1. MgHg4SeTe4 [Imm2], (010) surface, 9.1 Å film: LDA (remark: doubtful: it includes the strain energy of another functional's geometry) γ_surf 0.36 J/m^2
2. RbBS2, slab model of the (11-20) surface, thickness t ≈ 8 Å: sX-LDA computed energy band gap 3.38 eV
3. (11-20) HfZrCS surface [R3m, no. 160], thickness t = 10.1 Å: PBEsol density of states N(E) averaged over approximately EF ± 0.2 eV 0.473 states/eV per atom
4. NiAuSnSb, (11-20) film, about 10 Å thick (on the ordered crystal's own axes): HSE06 computed energy band gap 0.00 eV
5. Au2AgIn2Sn [P-4m2, no. 115], Li incorporated on the Au sublattice, 1/8 substitution: r2SCAN substitutional energy 0.37 eV
6. Cd2Hg3Te5 [Imm2]: r2SCAN volume per atom 35.4 Å³/atom
7. Cs2PtHgBr6 [I4/mmm, no. 139]: PBEsol (remark: doubtful) ⟨ε∞⟩ 9.004, static refractive index n(0) averaged over directions 3.001
8. Hf3Ru4Al [Pmmm, no. 47]: WC density of states N(E) averaged over approximately EF ± 0.4 eV 0.354 states/eV per atom
9. (100) Ra2MgF6 surface [I4/mmm, no. 139], thickness t = 8.2 Å: r2SCAN+D4+SOC (remark: doubtful: it includes the strain energy of another functional's geometry) γ_surf 0.62 J/m^2
10. (11-20) CaMg2PBi surface [P3m1, no. 156], thickness t = 6.7 Å: HSE06 ionisation energy 4.68 eV
11. HfZr3W4Ag4 [I4mm, no. 107]: PET-OMat-S (machine-learned potential) shear modulus (VRH average) 44.23 GPa, aggregate Young's modulus Y (VRH) 119.8 GPa, frequency of the highest optical mode at Γ in the computed cell 208.6 1/cm, formation energy referenced to the P4/nmm phases of HfWAg and ZrWAg 4.544 meV/atom, polycrystalline Poisson's ratio ν (Hill average) 0.354, speed of sound (longitudinal, polycrystalline) 4.011 km s⁻¹
12. PdZrMoSe6 [Cm]: HSE06+D3(BJ) (remark: doubtful: it includes the strain energy of another functional's geometry) formation energy from the elements -0.74 eV atom⁻¹
13. Ba4Ru4As3PF4 [I4mm, no. 107]: r2SCAN crystal density 6.572 g/cc, average nearest-neighbor distance 2.490 Å, lattice parameter along the a axis 5.904 Å, c 18.63 Å, avg. distance from P to its 4 NNs 2.312 Å, avg. distance from As to its 4 NNs 2.443 Å
14. Sn2PtS6 [R-3, no. 148], two-dimensional (2D) nanosheet, thickness 1 layer: GW (G0W0@PBE) computed energy band gap 3.63 eV
15. VPd4Ni3Ge4 [Amm2, no. 38]: PBEsol lattice parameter along the a axis 3.490 Å, length of lattice vector b 7.359 Å, c 12.81 Å
16. Ga7AsSb6 [Imm2, no. 44]: r2SCANh computed largest spacing between adjacent energy levels near the Fermi level 0.746 eV, computed HOMO-LUMO energy gap ΔEHL 0.746 eV